{"formula": "Ba2O3Pt", "sg": "Imm2", "xc": "r²SCAN", "total magnetic moment per atom [μB/atom]": 0.00}
{"formula": "CoIn3", "sg": "P42/mnm", "case": "(111) surface", "xc": "RPBE", "RPBE adsorption energy of CO [eV]": -1.85}
{"formula": "N3Sc2Y", "sg": "P-3m1", "xc": "r²SCAN", "atomic volume [Å³/atom]": 12.5}
{"formula": "Pb15Te16Zn", "sg": "Im-3m", "case": "(411) facet", "xc": "r²SCAN", "remark": "perhaps lowered by a distortion", "surface energy per unit area [J m-2]": 0.24}
{"formula": "Cu2GeSeTe2", "sg": "Imm2", "case": "(101) facet", "xc": "r²SCAN", "surface energy per unit area [J m-2]": 0.31}
{"formula": "FeGd3O6", "sg": "Cmc2_1", "xc": "HSE06, on the structure from r²SCAN", "high-frequency relative permittivity": 4.07}
{"formula": "AlCdSSb", "sg": "Pca2_1", "xc": "r²SCAN", "formation energy [eV/atom]": -0.57}
{"formula": "BaTi(AsO4)2", "sg": "C2/m", "xc": "HSE", "formation energy [eV/atom]": -2.19}